Calculations on Sr3Mg4Pd4 in Immm with r²SCAN yield a bulk modulus of 51 GPa. With r²SCAN, we obtain for Y5ScS6 in C2/m, no. 12 an interband imaginary permittivity ε″ at 0.5 eV of 9.5, an interband imaginary permittivity ε″ at 0.75 eV of 3.5, an interband imaginary permittivity ε″ at 1 eV of 2.2, an interband imaginary permittivity ε″ at 1.25 eV of 1.8, an interband imaginary permittivity ε″ at 1.5 eV of 1.6 and an interband imaginary permittivity ε″ at 2 eV of 1.5.